Calculated properties

The nearest metal to an H on metal at interstitial H (charge -1) in amorphous In-Ga-Zn oxide (In:Ga:Zn = 2:1:2) was studied in r²SCAN ΔSCF (remark: not checked against measurements; a learned potential made the glass; some sites aren't minima in HSE06; some sites include a lasting rearrangement of the glass; most sites probably have a lower form), where its intersite spread in the chemical shift of the In 3d photoelectron binding energy (1σ, restricted to the 4 sites where that atom is In) equals 0.25 eV.